At the LDA level, SeAs2O6F2 (P-3) (remark: doubtful: it includes the strain energy of another functional's geometry) shows an E_form of -1.29 eV/atom.